DFT results

With LAK on r2SCAN geometries, we obtain for an O atom (bonded to 3 In and 1 Zn at 2.03 to 2.30 Å) in amorphous oxide with a metal composition of In:Ga:Zn = 3:1:1 (defect-free, quenched sample 7) (remark: such values missed their lab check; a learned potential made the glass) a quadrupole coupling C_Q of ¹⁷O of 3.36 MHz.